Calculated properties

* a-SiO2 with a surface OH coverage of 4.1 per nm², reaction O-H* + HfCl4 → O-HfCl3* + HCl at a full inhibitor layer of butyl(dimethylamino)dimethylsilane (bound by SiMe2(nBu)(NMe2) + H* → SiC6H15* + C2H7N; 2.1 per nm²), less one molecule per cell,, A = 1.45 nm² per cell: r²SCAN+rVV10 (remark: one patch of a glass that a learned potential made; the slab has a lower form) Bader charge on the reacting O atom in the transition state -1.47 e, Bader charge on the reacting H atom in the transition state 0.48 e, Bader charge on the reacting Hf atom in the transition state 2.48 e, Bader charge on the reacting Cl atom in the transition state -0.52 e
* a-Al2O3 with a surface OH coverage of 7.2 per nm², reaction Mo(CO)6 → Mo(CO)5* + CO at a full inhibitor layer of acetylacetone (enol) (bound by Hacac + OH* → C5H7O2* + H2O; 3.6 per nm²), less one molecule per cell,, A = 1.11 nm² per cell: r²SCAN+rVV10 (remark: one patch of a glass that a learned potential made; the slab has a lower form) Bader charge on the reacting O atom in the transition state -1.36 e, Bader charge on the reacting Mo atom in the transition state 1.45 e, Bader charge on the reacting C atom in the transition state 1.18 e
* a-HfO2 with a surface OH coverage of 6.7 per nm², reaction O-H* + HfI4 → O-HfI3* + HI at a full inhibitor layer of butanethiol (bound by BuSH + OH* → C4H9S* + H2O; 3.3 per nm²), less one molecule per cell,, A = 1.19 nm² per cell: r²SCAN+rVV10 (remark: an unconfirmed saddle; one patch of a glass that a learned potential made) Bader charge on the reacting O atom in the transition state -1.25 e, Bader charge on the reacting H atom in the transition state 0.18 e, Bader charge on the reacting Hf atom in the transition state 2.21 e, Bader charge on the reacting I atom in the transition state -0.21 e